Hf3AuC [#63], Au-197 Mossbauer data by r2SCAN -> Au quadrupole splitting 3.63 mm/s, EFG tensor eigenvalue V_zz for Au 32.5 ×10²¹ V/m², (V_xx − V_yy)/V_zz at the Au site 0.58